Computed values

Au$_{3}$Ca$_{4}$Ge [Pmm2, orthorhombic] was studied in DFT (r2SCAN), where its width of hyperbolic range equals 0.00 eV and its mean interband ε2 from 800 to 2500 nm equals 28. Within DFT (r2SCAN), Zn5Ga3 [I-4m2] is found to have a width of hyperbolic range of 0.00 eV and a mean interband ε2 from 800 to 2500 nm of 55. Within DFT (r2SCAN), Ni$_{9}$NbGe$_{2}$ [P4/mmm, tetragonal] is found to have a width of hyperbolic range of 0.00 eV and a mean interband ε2 from 800 to 2500 nm of 56. Within DFT (r2SCAN), LaY2Pd9 [P4/mmm] is found to have a width of hyperbolic range of 0.00 eV and a mean interband ε2 from 800 to 2500 nm of 3.4. In$_{2}$Sc [Pnma, orthorhombic] was studied in DFT (r2SCAN), where its width of hyperbolic range equals 0.00 eV and its mean interband ε2 from 800 to 2500 nm equals 44. Within DFT (r2SCAN), Al4PtRhSc2 [Amm2, no. 38] is found to have a width of hyperbolic range of 0.00 eV and a mean interband ε2 from 800 to 2500 nm of 31. Ta$_{3}$Mg$_{5}$N$_{8}$ [R$\bar{3}$m, rhombohedral] was studied in DFT (r2SCAN), where its width of hyperbolic range equals 0.11 eV and its mean interband ε2 from 800 to 2500 nm equals 0.78. CuHf$_{3}$C [Cmcm, orthorhombic] was studied in DFT (r2SCAN), where its width of hyperbolic range equals 0.00 eV and its mean interband ε2 from 800 to 2500 nm equals 35.